Computed values

Cu2GeS3 (Cmc21)
functional: PBEsol
minimum optical phonon frequency ω_min at the Γ point (imaginary modes negative): 61.86 cm⁻¹
mean κ_lat (T = 300 K): 9.826 W/m-K
orientation-averaged phonon thermal conductivity at 300 K for isotopically pure material: 9.952 W/m-K
observed: Cu2GeS3 (high-temperature modification, F-43m): thermal conductivity = 1.2 W/(m K) (sample with excess chalcogen)